Computed values

α-Al2O3 in R-3c, F on O's site next to interstitial H, net spin 1 μB at charge +1 and 0 μB at charge 0
functional: DD-r2SCAN
remark: one charge is never the lowest (negative U); such values missed their lab check
vertical photoluminescence energy for electron capture at charge +1: 2.17 eV
vertical photoionisation energy for electron release from charge state 0: 8.29 eV
E$_{em}$^vert (h⁺ capture, initial q = 0): 1.86 eV
vertical optical transition energy for hole ionization at q = +1: 7.98 eV

4H-carborundum in P6$_{3}$mc, V$_\text{C}$-N$_\text{C}$ associate, hk configuration on the C sublattice, M = 0 μB (q = +3) and 1 μB (q = +2), metastable geometry in the +2 charge state
functional: r2SCAN meta-GGA
remark: the pair isn't bound at some charges; such energies were too low in their lab check
vertical photoluminescence energy for electron capture at charge +3: 1.37 eV
vertical photoionisation energy for electron release from charge state +2: 2.46 eV
E$_{em}$^vert (h⁺ capture, initial q = +2): 0.14 eV
vertical optical transition energy for hole ionization at q = +3: 1.24 eV

β-trisilicon tetranitride in P6$_{3}$/m, Si$_\text{N}$-B$_\text{Si}$ associate, N site with Si coordination number 3 and average bond distance 1.73 Å, supercell moment 1 μB for charge +1, 0 μB for charge 0
functional: DD-r2SCAN
remark: the same atoms are lower as another defect; such values missed their lab check
vertical photoluminescence energy for electron capture at charge +1: 3.52 eV
vertical photoionisation energy for electron release from charge state 0: 5.71 eV
E$_{em}$^vert (h⁺ capture, initial q = 0): 1.24 eV
vertical optical transition energy for hole ionization at q = +1: 3.43 eV

ordered Hf$_{0.5}$Zr$_{0.5}$O$_{2}$ in Pc, V$_\text{Zr}$-V$_\text{O}$ associate, O site, 2 Hf + 1 Zr neighbours at a mean 2.11 Å, net moment 0 μB at charge +2 and 1 μB at charge +1, metastable form at charge +2
functional: HSE06 hybrid DFT
remark: a lower electronic state was found; one charge would lose its carrier to a band; such energies were too low in their lab check
vertical photoluminescence energy for electron capture at charge +2: 3.94 eV